Computed values

* Hf2TaRe3 (space group R-3m): r2SCAN average volume per atom 17.7 Å3/atom
* Sc$_{2}$Cu$_{2}$Si$_{3}$ (space group Cmcm): r2SCAN average volume per atom 15.3 Å3/atom
* SrCo$_{2}$Ga$_{3}$Al$_{6}$ (space group P6/mmm): r2SCAN average volume per atom 17.3 Å3/atom
* strontium tungstate (space group P2$_{1}$/c): r2SCAN average volume per atom 15.7 Å3/atom